First-principles data

## Be2BrF3 in Ima2, no. 46
DFT (r2SCAN) results
atomic volume: 17.3 Å³/atom

## LiFeSe2 (lithium iron selenide) in I-42d, no. 122
r2SCAN linear response, mean field results
linear-response MFA antiferromagnetic transition temperature T_N: 1283 K

## bismuth arsenate in C2/c, no. 15
hybrid DFT (HSE06) results
computed smallest direct gap: 3.95 eV

## KSbSeS in P1, no. 1
r2SCAN+rVV10 results
magnetic moment per atom: 0.00 μ_B/atom

## TlAgCd2S4 (thallium silver cadmium sulfide) in I-4, no. 82
r2SCAN with spin-orbit coupling results
energy gap from the r2SCAN meta-GGA with spin-orbit interaction: 0.47 eV

## β-CsBiS2 in P21/c
r2SCAN+rVV10 results
atomic volume: 34.5 Å³/atom

## KAgC2O5 in P1
DD-r2SCANH with spin-orbit coupling results
energy by which the lowest direct gap exceeds the band gap with the DD-r2SCANH functional: 0.00 eV

## PaCAs in P4/nmm, no. 129
DFT (r2SCAN) results
formation energy from the elements: -0.47 eV atom⁻¹